Calculated properties

| Compound | Space group | System | Functional | Remark | Result |
|---|---|---|---|---|---|
| MnRhTe | F-43m | (110) surface, 8.6 Å film | r²SCAN | - | workfunction 4.5 eV |
| GdRu2B2 | Fddd | (001) surface, 7.3 Å film | HSE06 | - | magnetization M 1.4 μB/atom |
| Ti6P2O | C2/m | - | mBEEF | - | density of electronic states g(E) within roughly 0.4 eV on either side of the Fermi level 0.629 states/eV per atom |
| cinnabar (mercury sulfide) | P3221, trigonal | point defect Pb_Hg, substitution level 1/12 | r²SCAN+rVV10 | - | ΔE_sub -0.4 eV |
| Ni2V2O7 | C2/c | - | r²SCAN | not the ground state | magnetization M 0.4 μB/atom |
| IrRhZnSn | - | (110) film, about 9 Å thick, with Ru for the outermost Ir | HSE06 | - | workfunction 4.7 eV |
| Ti4Co7Ge6 | Im-3m, cubic | point defect Bi_Ge, substitution level 1/12 | HSE06 | - | ΔE_sub 2.6 eV |
| TaMo2CN2 | P-6m2, hexagonal | - | PBEsol | without LO-TO splitting | top zone-centre optical mode 683 cm^-1 |